DFT results

r2SCAN meta-GGA run on Hf (space group P63/mmc, #194), Sn_Hf center (remark: not checked against measurements) finished: solution energy (against bulk Sn) = -0.96 eV
r²SCAN with semicore states run on amorphous Ga-Zn-O with Ga:Zn = 2:1, O atom (bonded to 4 Zn at 1.89 to 2.07 Å), defect-free, quenched sample 7 (remark: such values missed their lab check; a learned potential made the glass) finished: quadrupole coupling C_Q of ¹⁷O = -3.56 MHz
r2SCAN meta-GGA run on cuprite Cu2O, Cl_O center, net spin 1 μB at charge 0 and 0 μB at charge -1, in a metastable form at charge -1 (remark: it has rearranged away from the named sites; one charge is never the lowest (negative U); from an extrapolated curve; such barriers missed their lab check, and real ones can be far lower) finished: classical capture barrier from the configuration-coordinate curves (hole capture at charge -1) = 0.59 eV
PBEsol on r²SCAN geometries run on HfN (space group Fm-3m, #225), K_Hf center, rich limits set by the pure elements or spontaneous vacancies, ignoring other compounds (remark: not checked against measurements) finished: solution energy (Hf-rich, K from bulk K) = 3.86 eV, solution energy (N-rich, K from bulk K) = 1.97 eV